Relaxed structures from a DFT study of Y on Hf's site next to a vacancy of O in HfSiO4 (I41/amd)

They can include metastable forms and reference structures, such as a clean host or a free molecule. Learned potentials proposed many of the starting structures, and made any amorphous part.

A periodic cell (Hf29O119Si30Y, charge +1), relaxed in HSE06:
179
Lattice="9.8859 3.2953 8.9375 3.2953 -9.8859 -8.9375 -3.2953 9.8859 -8.9375" pbc="T T T"
O -0.002 1.168 -15.959
O 1.213 -3.304 -14.489
O 1.216 -0.01 -13.813
Hf 3.303 0.024 -13.397
Si 0.001 3.276 -13.369
O 3.296 -2.046 -13.008
O 3.305 2.106 -12.984
O 0.006 2.067 -12.306
O -0.008 4.498 -12.319
Si 3.297 -3.271 -11.946
Si 3.294 3.318 -11.907
O 2.086 0.043 -11.504
O 4.51 0.046 -11.507
O -2.088 6.625 -11.516
O 2.05 -3.329 -10.931
O 4.543 -3.322 -10.929
O 2.08 3.327 -10.836
O 4.513 3.333 -10.842
Si 3.299 0.09 -10.431
Hf 0.005 3.285 -10.411
Hf 6.572 3.283 -10.41
O 6.596 -1.207 -10.021
O -0.001 1.2 -10.019
O 6.574 1.212 -10.003
O -0.009 5.367 -10.007
O 3.293 -7.815 -9.422
O 3.301 1.3 -9.36
O 3.301 -1.079 -9.328
O 3.294 5.398 -9.347
Y 3.296 -3.19 -8.969
Si 6.588 -0.006 -8.933
Hf 9.882 3.205 -8.88
Hf 3.296 3.329 -8.923
Si 0.006 6.588 -8.944
O 1.122 -3.355 -8.563
O 5.469 -3.32 -8.556
O 1.215 3.252 -8.501
O 5.379 3.308 -8.517
O 7.806 3.291 -8.492
O 5.295 -6.531 -7.912
O 1.2 -0.016 -7.882
O 7.802 -0.014 -7.861
O -1.205 6.603 -7.863
O 1.219 6.601 -7.866
O 5.38 0.003 -7.848
Si 6.637 -3.299 -7.455
Hf 3.308 6.606 -7.453
Hf 3.308 0.019 -7.442
Si 0.004 3.241 -7.431
Si 6.585 3.295 -7.434
Hf 3.296 -6.684 -7.323
O 3.29 -4.589 -7.059
O 3.274 -2.05 -6.95
O 9.885 2.049 -7.014
O 3.293 2.096 -7.028
O 3.297 4.524 -7.025
O 6.613 -4.511 -6.373
O 6.596 -2.089 -6.37
O 6.579 2.083 -6.361
O 0 4.505 -6.407
O 6.6 4.513 -6.366
O 0.011 8.704 -6.372
O -0.001 2.061 -6.283
Si 3.287 -3.344 -5.986
Hf 6.58 -0.004 -5.955
Si 3.294 3.306 -5.955
Hf 0.005 6.647 -5.992
Hf 6.611 -6.571 -5.936
Si 9.885 3.253 -5.932
Hf 6.576 6.581 -5.946
O 8.668 -0.016 -5.556
O 2.088 6.605 -5.554
O 4.513 6.604 -5.553
O 4.506 -6.633 -5.52
O 4.48 0.031 -5.535
O 2.025 0.068 -5.528
O 8.678 6.541 -5.519
O 4.497 -3.353 -4.896
O 2.071 -3.348 -4.897
O 8.68 -3.314 -4.885
O 2.07 3.31 -4.887
O 4.502 3.294 -4.876
O 8.669 3.285 -4.873
O 2.087 9.897 -4.877
Hf 6.583 -3.291 -4.481
Si 3.259 0.014 -4.469
Si 9.88 -0.008 -4.479
Hf 6.585 3.288 -4.462
Hf -0.001 3.465 -4.542
Si 3.299 6.604 -4.474
O 6.588 -5.369 -4.061
O 6.575 -1.215 -4.061
O 6.587 1.209 -4.058
O 0.005 5.439 -4.137
O 6.584 5.38 -4.054
O 6.6 7.806 -4.048
O 9.939 -5.377 -3.381
O 3.274 -1.218 -3.414
O 9.856 -1.224 -3.411
O 3.239 1.213 -3.371
O 9.871 1.209 -3.413
O 3.323 5.383 -3.411
O 3.316 7.82 -3.405
O -0.002 1.494 -3.345
Hf 3.3 -3.299 -2.995
Hf 9.868 -3.287 -2.98
Si 6.583 -0.003 -2.984
Hf 3.305 3.316 -2.977
Hf 9.887 3.277 -2.979
Si 6.596 6.586 -2.973
Hf 3.293 9.891 -2.977
O 5.372 -3.289 -2.571
O 7.794 -3.303 -2.572
O 5.377 3.279 -2.57
O 7.801 3.291 -2.561
O 5.392 9.916 -2.573
O 11.94 -3.135 -2.53
O 1.235 3.455 -2.529
Si -0.004 2.596 -1.99
O 5.365 -0.003 -1.914
O 7.791 0.001 -1.907
O 5.387 6.59 -1.902
O 7.815 6.576 -1.903
O 1.218 -0.16 -1.823
Si 6.585 -3.284 -1.495
Hf 3.306 -0.01 -1.479
Hf 9.878 -0.024 -1.505
Si 6.585 3.286 -1.491
Hf 3.303 6.591 -1.492
Si 6.597 9.869 -1.487
O 9.936 -4.519 -1.074
O 3.311 -2.088 -1.083
O 9.838 -2.095 -1.086
O 3.246 2.081 -1.07
O 9.888 2.063 -1.1
O 3.34 4.509 -1.084
O 6.591 -2.075 -0.416
O 6.566 2.079 -0.412
O 6.579 4.493 -0.41
O 6.613 8.647 -0.428
O 6.59 11.05 -0.373
Si 9.922 -3.298 -0.007
Hf 6.575 0.002 -0.005
Si 3.256 3.305 -0.006
Si 9.881 3.272 -0.035
Hf 6.604 6.572 -0.004
O 2.072 0.011 0.441
O 4.497 0.02 0.412
O 8.608 -0.006 0.427
O 8.683 6.526 0.432
O 4.573 6.597 0.433
O 11.177 -3.249 1.028
O 8.668 3.26 1.046
O 8.719 -3.316 1.083
O 4.459 3.285 1.089
Si 3.294 0.031 1.496
Si 9.838 -0.05 1.47
Hf 6.561 3.293 1.478
Hf 6.588 9.841 1.497
O 6.581 -1.204 1.907
O 6.58 1.228 1.915
O 6.603 5.356 1.908
O 6.616 7.782 1.904
O 9.881 1.172 2.55
O 9.86 -1.235 2.576
O 3.283 1.244 2.57
Hf 9.882 3.211 2.851
Si 6.591 0.009 2.982
Si 6.597 6.571 2.979
O 5.401 3.306 3.398
O 7.845 3.332 3.399
O 7.813 0.018 4.05
O 7.817 6.587 4.051
Hf 9.888 -0.019 4.468
Si 6.622 3.304 4.471
O 9.886 2.232 4.813
O 6.603 2.088 5.543
Si 9.884 3.211 6.072
O 8.663 3.139 7.115

A periodic cell (Hf29O119Si30Y, charge -1), relaxed in HSE06:
179
Lattice="9.8859 3.2953 8.9375 3.2953 -9.8859 -8.9375 -3.2953 9.8859 -8.9375" pbc="T T T"
O -0.004 1.193 -15.963
O 1.208 -3.291 -14.484
O 1.208 -0.01 -13.819
Hf 3.292 -0.001 -13.406
Si 0.001 3.277 -13.399
O 3.296 -2.075 -13.019
O 3.303 2.086 -12.989
O 0.002 2.071 -12.318
O 0.002 4.494 -12.328
Si 3.296 -3.296 -11.949
Si 3.299 3.3 -11.915
O 2.082 0.015 -11.509
O 4.506 0.014 -11.508
O -2.079 6.592 -11.504
O 2.038 -3.311 -10.943
O 4.553 -3.311 -10.943
O 2.084 3.308 -10.844
O 4.514 3.312 -10.844
Si 3.295 0.035 -10.426
Hf 0.008 3.29 -10.422
Hf 6.59 3.298 -10.426
Si 3.296 -6.415 -10.311
O 6.599 -1.207 -10.022
O 0.002 1.21 -10.006
O 6.588 1.216 -10.012
O 0.002 5.377 -10.017
O 3.297 1.263 -9.37
O 3.294 -7.777 -9.341
O 3.294 -1.14 -9.333
O 3.3 5.383 -9.348
Y 3.296 -3.348 -8.971
Hf 3.291 -9.863 -8.947
Si 6.591 -0.001 -8.94
Hf 3.297 3.301 -8.929
Si 0.002 6.591 -8.943
O 1.112 -3.316 -8.553
O 5.481 -3.315 -8.553
O 1.218 3.295 -8.521
O 5.38 3.299 -8.521
O 7.803 3.298 -8.521
O 5.372 -6.569 -7.863
O 1.205 0 -7.856
O 5.385 0.004 -7.857
O 7.807 -0.005 -7.869
O -1.211 6.592 -7.868
O 1.215 6.59 -7.868
Si 6.646 -3.299 -7.451
Hf 3.294 -0.03 -7.455
Hf 3.296 -6.635 -7.433
Si 0.009 3.291 -7.438
Si 6.591 3.297 -7.446
Hf 3.296 6.591 -7.448
O 3.297 -4.585 -7.002
O 3.298 -2.07 -6.958
O 3.292 2.076 -7.035
O 9.88 2.073 -7.035
O 3.293 4.506 -7.026
O 6.621 -4.508 -6.367
O 6.61 -2.086 -6.37
O 0.001 2.078 -6.367
O 6.594 2.083 -6.372
O 0.004 4.509 -6.379
O 6.59 4.511 -6.372
O -0.005 8.676 -6.382
Hf 6.592 -6.585 -5.953
Si 3.299 -3.333 -5.963
Hf 0.003 0.003 -5.955
Hf 6.588 -0.003 -5.962
Si 3.291 3.284 -5.956
Si 9.879 3.275 -5.952
Hf 0 6.586 -5.966
Hf 6.59 6.594 -5.955
O 8.67 -0.003 -5.555
O 4.511 6.592 -5.553
O 4.514 -6.627 -5.53
O 2.077 0.009 -5.538
O 4.514 0.012 -5.537
O 2.088 6.59 -5.548
O 8.668 6.555 -5.529
O 2.084 -3.334 -4.879
O 4.513 -3.333 -4.877
O 8.685 -3.302 -4.887
O 2.08 3.289 -4.876
O 4.506 3.284 -4.885
O 8.666 3.291 -4.88
O 2.077 9.886 -4.881
Hf 6.601 -3.296 -4.471
Si 3.294 -0.002 -4.471
Si 9.878 -0.002 -4.472
Hf 6.58 3.293 -4.464
Si 3.302 6.589 -4.471
Hf 0.003 3.298 -4.42
O 6.591 -5.378 -4.057
O 6.587 -1.214 -4.056
O -0.006 1.209 -4.053
O 6.592 1.212 -4.056
O 0.001 5.385 -4.096
O 6.584 5.376 -4.053
O 6.594 7.801 -4.055
O 9.894 -5.379 -3.39
O 3.293 -1.22 -3.401
O 9.857 -1.219 -3.406
O 3.288 1.206 -3.387
O 9.86 1.216 -3.405
O 3.325 5.372 -3.406
O 3.318 7.81 -3.407
Hf 3.299 -3.305 -2.99
Hf 9.916 -3.291 -2.973
Si 6.587 -0.001 -2.981
Hf 3.267 3.297 -2.973
Hf 9.883 3.287 -2.975
Si 6.593 6.589 -2.978
Hf 3.293 9.884 -2.981
O 5.381 -3.295 -2.564
O 7.808 -3.3 -2.568
O 5.372 3.289 -2.567
O 7.797 3.298 -2.563
O 5.381 9.889 -2.568
O 11.98 -3.271 -2.543
O 1.203 3.318 -2.544
O 1.209 -0.001 -1.902
O 5.368 -0.002 -1.912
O 7.794 0.001 -1.903
O 5.387 6.594 -1.901
O 7.812 6.587 -1.909
Si 6.597 -3.294 -1.492
Hf 3.287 0 -1.494
Hf 9.885 -0.003 -1.49
Si 6.581 3.296 -1.49
Hf 3.296 6.589 -1.49
Si 6.594 9.892 -1.491
O 9.893 -4.511 -1.068
O 3.295 -2.082 -1.079
O 9.868 -2.087 -1.081
O 3.289 2.079 -1.068
O 9.875 2.085 -1.081
O 3.314 4.503 -1.081
O 6.588 -2.082 -0.416
O 6.577 2.084 -0.414
O 6.592 4.507 -0.413
O 6.602 8.677 -0.417
O 6.59 11.105 -0.417
Si 9.89 -3.293 -0.001
Hf 6.57 0.001 -0.005
Si 3.292 3.297 0
Si 9.883 3.29 0.003
Hf 6.614 6.592 -0.002
O 2.072 0.004 0.413
O 4.493 0.003 0.409
O 8.602 0.007 0.436
O 4.581 6.596 0.436
O 8.688 6.585 0.413
O 8.677 -3.298 1.075
O 11.104 -3.274 1.075
O 4.503 3.295 1.079
O 8.668 3.286 1.075
Si 3.284 0.004 1.488
Si 9.833 -0.002 1.488
Hf 6.589 3.295 1.491
Hf 6.592 9.884 1.486
O 6.57 -1.215 1.907
O 6.565 1.216 1.908
O 6.619 5.373 1.911
O 6.62 7.804 1.91
O 9.855 -1.213 2.571
O 3.287 1.217 2.563
O 9.871 1.209 2.571
Si 6.581 0.001 2.979
Si 6.608 6.589 2.983
O 5.379 3.3 3.397
O 7.803 3.289 3.394
O 7.797 0.006 4.051
O 7.815 6.589 4.066
Hf 9.888 0.001 4.465
Si 6.593 3.296 4.471
O 9.888 2.082 4.888
O 6.59 2.083 5.546
Si 9.883 3.299 5.961
O 8.671 3.293 7.037

A periodic cell (Hf29O119Si30Y, charge -2, net moment 1 μB), relaxed in HSE06:
179
Lattice="9.8859 3.2953 8.9375 3.2953 -9.8859 -8.9375 -3.2953 9.8859 -8.9375" pbc="T T T"
O -0.004 1.167 -15.992
O 1.204 -3.295 -14.484
O 1.205 -0.003 -13.821
Hf 3.289 -0.015 -13.402
Si 0 3.288 -13.388
O 3.295 -2.089 -13.029
O 3.311 2.076 -12.983
O 0.001 2.077 -12.307
O 0.001 4.502 -12.31
Si 3.295 -3.31 -11.937
Si 3.301 3.291 -11.913
O 2.082 -0.008 -11.509
O 4.504 -0.011 -11.507
O -2.082 6.601 -11.492
O 2.011 -3.247 -10.966
O 4.579 -3.245 -10.966
O 2.085 3.3 -10.842
O 4.513 3.301 -10.838
Si 3.293 -0.013 -10.417
Hf 0.006 3.293 -10.42
Hf 6.59 3.302 -10.427
Si 3.297 -6.298 -10.338
O 6.608 -1.204 -10.023
O 0.001 1.212 -10.005
O 6.585 1.219 -10.013
O 0.002 5.38 -10.007
O 3.295 -7.712 -9.372
O 3.294 1.237 -9.38
O 3.292 -1.185 -9.324
O 3.301 5.374 -9.347
Hf 3.291 -9.794 -8.961
Y 3.295 -3.544 -8.995
Si 6.591 0.002 -8.942
Hf 3.298 3.28 -8.932
Si 0.001 6.596 -8.937
O 1.116 -3.322 -8.553
O 5.474 -3.323 -8.552
O 1.216 3.293 -8.523
O 5.381 3.294 -8.521
O 7.802 3.305 -8.527
O 1.2 -0.003 -7.857
O 5.388 0.004 -7.859
O 7.805 -0.001 -7.87
O -1.213 6.596 -7.866
O 1.216 6.594 -7.865
O 5.395 -6.578 -7.839
Hf 3.293 -0.065 -7.471
Hf 3.295 -6.621 -7.416
Si 6.636 -3.301 -7.448
Si 0.006 3.292 -7.441
Si 6.594 3.297 -7.447
Hf 3.297 6.584 -7.447
O 3.297 2.066 -7.047
O 9.877 2.057 -7.021
O 3.298 4.498 -7.034
O 3.298 -4.57 -6.929
O 3.299 -2.049 -6.927
O 6.618 -4.506 -6.358
O 6.603 -2.085 -6.369
O -0.004 2.075 -6.377
O 6.601 2.083 -6.374
O 0.005 4.512 -6.386
O 6.584 4.509 -6.371
O -0.01 8.675 -6.385
Hf 6.583 -6.588 -5.952
Hf 0.005 0.003 -5.958
Hf 6.585 -0.004 -5.963
Si 3.296 3.273 -5.968
Si 9.877 3.272 -5.96
Hf -0.002 6.584 -5.958
Hf 6.596 6.596 -5.956
Si 3.3 -3.306 -5.939
O 8.664 -0.012 -5.556
O 4.512 6.586 -5.559
O 4.532 -6.615 -5.487
O 2.074 0.014 -5.533
O 4.519 0.016 -5.532
O 2.091 6.59 -5.548
O 8.649 6.568 -5.487
O 2.082 -3.306 -4.85
O 8.682 -3.296 -4.891
O 2.081 3.283 -4.897
O 4.508 3.278 -4.893
O 8.665 3.306 -4.883
O 2.076 9.883 -4.881
O 4.515 -3.305 -4.848
Hf 6.601 -3.297 -4.461
Si 3.296 0.001 -4.474
Si 9.873 -0.001 -4.474
Hf 6.577 3.296 -4.463
Si 3.306 6.59 -4.473
Hf 0.003 3.29 -4.416
O 6.59 -1.213 -4.052
O -0.01 1.199 -4.075
O 6.596 1.213 -4.054
O 0.002 5.381 -4.1
O 6.602 -5.379 -4.046
O 6.573 5.378 -4.047
O 6.58 7.809 -4.045
O 9.881 -5.382 -3.394
O 3.292 -1.211 -3.393
O 9.857 -1.215 -3.406
O 3.299 1.208 -3.388
O 9.835 1.225 -3.418
O 3.326 5.374 -3.408
O 3.343 7.817 -3.418
Hf 3.299 -3.296 -2.978
Hf 9.934 -3.291 -2.979
Si -0.004 0.012 -2.982
Si 6.59 0.001 -2.98
Hf 3.249 3.296 -2.981
Hf 9.883 3.29 -2.978
Si 6.587 6.593 -2.976
Hf 3.291 9.882 -2.982
O 5.382 -3.297 -2.552
O 7.81 -3.3 -2.564
O 11.969 -3.314 -2.579
O 1.213 3.273 -2.583
O 5.371 3.29 -2.567
O 7.796 3.303 -2.565
O 5.378 9.903 -2.566
O 1.21 0.018 -1.911
O 5.371 -0.001 -1.91
O 7.794 0 -1.898
O 5.384 6.596 -1.894
O 7.808 6.593 -1.908
Si 6.602 -3.3 -1.487
Hf 3.288 0.008 -1.496
Hf 9.894 0.002 -1.492
Si 6.58 3.298 -1.492
Hf 3.286 6.594 -1.49
Si 6.588 9.915 -1.484
O 9.886 -4.513 -1.066
O 3.296 -2.077 -1.074
O 9.887 -2.088 -1.081
O 3.296 2.079 -1.065
O 9.863 2.088 -1.084
O 3.295 4.503 -1.082
O 6.588 -2.085 -0.412
O 6.58 2.085 -0.416
O 6.594 4.51 -0.416
O 6.595 8.691 -0.417
O 6.586 11.13 -0.417
Si 9.889 -3.294 0.002
Hf 6.574 -0.001 -0.004
Si 3.291 3.298 0.003
Si 9.88 3.29 0.002
Hf 6.606 6.6 -0.004
O 2.074 0.011 0.408
O 4.495 0.002 0.411
O 8.603 0.007 0.443
O 4.575 6.596 0.442
O 8.685 6.588 0.411
O 8.665 -3.29 1.066
O 11.08 -3.285 1.1
O 4.514 3.302 1.07
O 8.664 3.287 1.073
Si 3.283 0.005 1.487
Si 9.84 -0.003 1.489
Hf 6.587 3.298 1.489
Hf 6.59 9.898 1.482
O 6.571 -1.215 1.908
O 6.562 1.216 1.907
O 6.612 5.376 1.905
O 6.614 7.807 1.901
O 9.858 -1.209 2.579
O 3.292 1.214 2.566
O 9.875 1.21 2.571
Si 6.581 0.001 2.978
Si 6.601 6.593 2.976
O 5.377 3.297 3.392
O 7.8 3.287 3.393
O 7.797 0.015 4.05
O 7.813 6.591 4.048
Hf 9.89 0.004 4.473
Si 6.588 3.294 4.468
O 9.884 2.082 4.892
O 6.587 2.081 5.544
O 8.667 3.311 7.028

A periodic cell (Hf29O119Si30Y, charge +1), relaxed in DD-r2SCAN (26.9% exact exchange):
179
Lattice="9.8282 3.2761 8.9057 3.2761 -9.8282 -8.9057 -3.2761 9.8282 -8.9057" pbc="T T T"
O -0.003 1.159 -15.901
O 1.206 -3.285 -14.434
O 1.209 -0.011 -13.77
Hf 3.282 0.023 -13.351
Si 0 3.256 -13.324
O 3.276 -2.033 -12.96
O 3.285 2.091 -12.935
O 0.006 2.053 -12.268
O -0.009 4.473 -12.281
Si 3.276 -3.253 -11.907
Si 3.274 3.298 -11.866
O 2.07 0.041 -11.461
O 4.484 0.044 -11.463
O -2.075 6.588 -11.472
O 2.034 -3.311 -10.9
O 4.518 -3.303 -10.898
O 2.065 3.307 -10.802
O 4.486 3.313 -10.809
Si 3.278 0.085 -10.394
Hf 0.004 3.265 -10.376
Hf 6.532 3.264 -10.374
O 6.557 -1.202 -9.983
O -0.002 1.194 -9.981
O 6.534 1.206 -9.964
O -0.011 5.334 -9.968
O 3.272 -7.769 -9.391
O 3.28 -1.079 -9.3
O 3.281 1.29 -9.332
O 3.273 5.364 -9.318
Y 3.275 -3.185 -8.94
Si 6.548 -0.007 -8.903
Hf 3.275 3.308 -8.892
Si 0.004 6.549 -8.913
Hf 9.822 3.186 -8.849
O 1.113 -3.338 -8.531
O 5.436 -3.302 -8.524
O 1.209 3.233 -8.467
O 5.345 3.289 -8.484
O 7.761 3.271 -8.46
O 5.262 -6.49 -7.891
O 1.193 -0.014 -7.859
O 5.346 0.002 -7.826
O 7.757 -0.014 -7.839
O -1.201 6.563 -7.84
O 1.212 6.561 -7.843
Si 6.598 -3.28 -7.429
Hf 3.286 0.015 -7.418
Si 0.003 3.223 -7.405
Si 6.545 3.275 -7.409
Hf 3.287 6.566 -7.427
Hf 3.275 -6.648 -7.302
O 3.269 -4.565 -7.028
O 9.826 2.034 -6.986
O 3.273 2.081 -7.001
O 3.276 4.498 -6.996
O 3.252 -2.038 -6.924
O 6.574 -4.486 -6.355
O 6.556 -2.075 -6.352
O -0.002 4.48 -6.388
O 0.01 8.651 -6.355
O -0.003 2.048 -6.265
O 6.54 2.069 -6.344
O 6.561 4.488 -6.349
Si 3.266 -3.325 -5.964
Hf 0.003 6.606 -5.972
Hf 6.57 -6.532 -5.916
Hf 6.54 -0.005 -5.935
Si 9.826 3.232 -5.912
Si 3.274 3.285 -5.935
Hf 6.537 6.543 -5.925
O 4.481 -6.596 -5.499
O 4.454 0.03 -5.513
O 8.614 -0.017 -5.533
O 2.01 0.069 -5.504
O 8.624 6.501 -5.498
O 2.073 6.565 -5.531
O 4.487 6.565 -5.531
O 2.056 -3.329 -4.884
O 4.472 -3.334 -4.883
O 8.626 -3.296 -4.872
O 2.056 3.288 -4.873
O 4.476 3.274 -4.864
O 8.615 3.265 -4.861
O 2.071 9.84 -4.865
Hf 6.542 -3.272 -4.466
Si 3.239 0.014 -4.454
Si 9.82 -0.008 -4.464
Hf -0.002 3.442 -4.526
Si 3.278 6.565 -4.459
Hf 6.546 3.269 -4.447
O 0.004 5.405 -4.121
O 6.547 -5.336 -4.043
O 6.535 -1.209 -4.043
O 6.547 1.204 -4.041
O 6.544 5.347 -4.037
O 6.561 7.763 -4.03
O 9.881 -5.344 -3.373
O 3.253 -1.213 -3.407
O 9.796 -1.219 -3.404
O 3.218 1.208 -3.364
O 9.811 1.203 -3.406
O 3.304 5.349 -3.404
O 3.297 7.776 -3.398
O -0.003 1.488 -3.333
Hf 3.279 -3.28 -2.985
Hf 9.807 -3.267 -2.97
Si 6.543 -0.003 -2.974
Hf 3.286 3.297 -2.967
Hf 9.829 3.258 -2.969
Si 6.557 6.548 -2.964
Hf 3.272 9.833 -2.968
O 5.337 -3.27 -2.559
O 7.748 -3.286 -2.561
O 5.344 3.259 -2.559
O 5.357 9.86 -2.561
O 11.867 -3.114 -2.515
O 7.756 3.272 -2.549
O 1.229 3.438 -2.514
Si -0.005 2.585 -1.981
O 5.33 -0.003 -1.912
O 7.745 0.001 -1.905
O 7.77 6.537 -1.902
O 5.353 6.552 -1.9
O 1.21 -0.157 -1.823
Si 6.544 -3.266 -1.49
Hf 3.285 -0.01 -1.475
Hf 9.817 -0.023 -1.501
Si 6.546 3.267 -1.487
Hf 3.284 6.553 -1.488
Si 6.557 9.811 -1.482
O 9.877 -4.494 -1.067
O 3.29 -2.075 -1.076
O 9.772 -2.081 -1.08
O 9.828 2.049 -1.093
O 3.225 2.068 -1.064
O 3.325 4.484 -1.078
O 6.551 -2.062 -0.42
O 6.526 2.066 -0.415
O 6.54 4.468 -0.414
O 6.573 8.594 -0.432
O 6.549 10.987 -0.377
Si 9.861 -3.279 -0.009
Hf 6.535 0.001 -0.007
Si 3.237 3.286 -0.008
Si 9.822 3.253 -0.036
Hf 6.566 6.533 -0.005
O 2.057 0.011 0.442
O 4.47 0.021 0.413
O 8.555 -0.005 0.429
O 8.63 6.487 0.434
O 4.547 6.56 0.435
O 11.111 -3.227 1.018
O 8.614 3.242 1.038
O 8.664 -3.298 1.075
O 4.435 3.264 1.081
Si 3.273 0.031 1.49
Si 9.779 -0.05 1.464
Hf 6.521 3.273 1.472
Hf 6.548 9.783 1.491
O 6.54 -1.199 1.903
O 6.54 1.223 1.911
O 6.564 5.323 1.905
O 6.579 7.738 1.902
O 9.822 1.166 2.536
O 9.8 -1.23 2.563
O 3.261 1.239 2.555
Hf 9.823 3.194 2.841
Si 6.551 0.009 2.97
Si 6.557 6.531 2.968
O 5.367 3.287 3.39
O 7.8 3.313 3.392
O 7.767 0.018 4.031
O 7.771 6.546 4.034
Hf 9.829 -0.015 4.451
Si 6.582 3.285 4.455
O 9.827 2.215 4.798
O 6.563 2.074 5.519
Si 9.824 3.192 6.047
O 8.61 3.123 7.083

A periodic cell (Hf29O119Si30Y, charge -1), relaxed in DD-r2SCAN (26.9% exact exchange):
179
Lattice="9.8282 3.2761 8.9057 3.2761 -9.8282 -8.9057 -3.2761 9.8282 -8.9057" pbc="T T T"
O -0.005 1.187 -15.903
O 1.202 -3.271 -14.427
O 1.201 -0.009 -13.774
Hf 3.272 0.001 -13.358
Si 0 3.259 -13.351
O 3.276 -2.059 -12.97
O 3.283 2.073 -12.938
O 0.002 2.058 -12.278
O 0.001 4.47 -12.288
Si 3.276 -3.274 -11.907
Si 3.279 3.282 -11.872
O 2.068 0.015 -11.463
O 4.481 0.014 -11.463
O -2.066 6.555 -11.458
O 2.023 -3.288 -10.91
O 4.528 -3.289 -10.91
O 2.07 3.289 -10.808
O 4.488 3.294 -10.808
Si 3.275 0.034 -10.388
Hf 0.008 3.272 -10.385
Hf 6.551 3.28 -10.388
Si 3.276 -6.38 -10.275
O 6.561 -1.201 -9.982
O 0.001 1.206 -9.966
O 6.549 1.211 -9.971
O 0.001 5.344 -9.976
O 3.274 -7.733 -9.312
O 3.274 -1.135 -9.303
O 3.277 1.257 -9.34
O 3.28 5.351 -9.318
Hf 3.271 -9.806 -8.914
Y 3.276 -3.335 -8.94
Si 6.552 0 -8.908
Hf 3.277 3.282 -8.896
Si 0.001 6.553 -8.91
O 1.104 -3.296 -8.518
O 5.448 -3.295 -8.519
O 1.212 3.277 -8.486
O 5.346 3.281 -8.486
O 7.759 3.279 -8.486
O 5.34 -6.532 -7.837
O 1.199 0.001 -7.831
O 5.352 0.005 -7.833
O 7.762 -0.004 -7.844
O -1.207 6.554 -7.843
O 1.209 6.552 -7.843
Hf 3.276 -6.597 -7.407
Si 6.607 -3.278 -7.423
Hf 3.274 -0.03 -7.428
Si 0.008 3.272 -7.411
Si 6.552 3.278 -7.418
Hf 3.276 6.553 -7.42
O 3.277 -4.56 -6.969
O 3.271 2.063 -7.005
O 9.821 2.059 -7.005
O 3.273 4.481 -6.996
O 3.278 -2.056 -6.928
O 6.555 2.07 -6.353
O 0.004 4.485 -6.359
O 6.551 4.486 -6.353
O -0.006 8.624 -6.363
O 6.582 -4.483 -6.347
O 6.571 -2.071 -6.35
O 0 2.065 -6.348
Hf 6.552 -6.546 -5.932
Si 3.279 -3.313 -5.94
Hf 0.002 0.003 -5.933
Hf 6.548 -0.002 -5.94
Si 3.271 3.265 -5.934
Si 9.82 3.256 -5.93
Hf -0.001 6.549 -5.944
Hf 6.551 6.556 -5.933
O 4.489 -6.589 -5.506
O 2.062 0.01 -5.513
O 4.488 0.013 -5.512
O 8.616 -0.003 -5.53
O 8.615 6.516 -5.504
O 2.073 6.552 -5.523
O 4.485 6.554 -5.529
O 2.069 -3.313 -4.863
O 4.488 -3.312 -4.862
O 8.632 -3.282 -4.873
O 2.065 3.27 -4.862
O 4.481 3.264 -4.871
O 8.613 3.273 -4.866
O 2.062 9.83 -4.866
Hf 6.561 -3.276 -4.454
Si 3.274 -0.001 -4.454
Si 9.819 -0.002 -4.456
Si 3.282 6.551 -4.454
Hf 0.002 3.28 -4.404
Hf 6.541 3.275 -4.448
O 0 5.353 -4.077
O 6.551 -5.344 -4.038
O 6.548 -1.208 -4.037
O -0.007 1.205 -4.034
O 6.553 1.207 -4.037
O 6.544 5.344 -4.033
O 6.555 7.758 -4.035
O 9.835 -5.345 -3.381
O 3.273 -1.214 -3.392
O 9.798 -1.213 -3.396
O 3.268 1.202 -3.378
O 9.8 1.211 -3.396
O 3.306 5.339 -3.397
O 3.3 7.766 -3.398
Hf 3.279 -3.285 -2.978
Hf 9.856 -3.271 -2.961
Si 6.548 0 -2.97
Hf 3.248 3.278 -2.961
Hf 9.824 3.268 -2.963
Si 6.554 6.552 -2.967
Hf 3.273 9.827 -2.97
O 7.764 -3.281 -2.554
O 5.338 3.27 -2.553
O 5.347 9.832 -2.554
O 5.347 -3.275 -2.549
O 11.908 -3.251 -2.528
O 1.197 3.299 -2.529
O 7.752 3.28 -2.549
O 1.203 0 -1.899
O 5.334 -0.001 -1.908
O 7.748 0.002 -1.898
O 7.768 6.549 -1.905
O 5.353 6.557 -1.897
Si 6.558 -3.274 -1.486
Hf 3.267 0.001 -1.488
Hf 9.826 -0.002 -1.484
Si 6.542 3.277 -1.484
Hf 3.278 6.552 -1.484
Si 6.554 9.835 -1.485
O 9.834 -4.486 -1.059
O 3.275 -2.068 -1.071
O 9.807 -2.073 -1.072
O 3.269 2.066 -1.059
O 9.815 2.072 -1.073
O 3.296 4.479 -1.072
O 6.549 -2.067 -0.417
O 6.537 2.071 -0.416
O 6.553 4.483 -0.415
O 6.563 8.626 -0.418
O 6.551 11.042 -0.419
Si 9.83 -3.273 0.001
Hf 6.53 0.002 -0.005
Si 3.273 3.279 0.001
Si 9.825 3.272 0.004
Hf 6.575 6.554 -0.002
O 2.057 0.005 0.417
O 4.467 0.003 0.412
O 8.549 0.008 0.44
O 8.636 6.548 0.416
O 4.556 6.558 0.44
O 8.623 -3.278 1.068
O 11.038 -3.255 1.07
O 4.479 3.276 1.072
O 8.615 3.268 1.068
Si 3.264 0.005 1.483
Si 9.774 -0.001 1.484
Hf 6.55 3.277 1.487
Hf 6.553 9.827 1.482
O 6.53 -1.209 1.905
O 6.525 1.212 1.906
O 6.58 5.341 1.909
O 6.582 7.76 1.908
O 9.797 -1.207 2.559
O 3.267 1.212 2.551
O 9.812 1.205 2.559
Si 6.542 0.001 2.969
Si 6.569 6.551 2.974
O 5.345 3.281 3.39
O 7.758 3.27 3.387
O 7.752 0.007 4.034
O 7.77 6.551 4.049
Hf 9.829 0.002 4.451
Si 6.553 3.277 4.456
O 9.829 2.069 4.876
O 6.55 2.07 5.523
Si 9.824 3.281 5.941
O 8.618 3.275 7.008
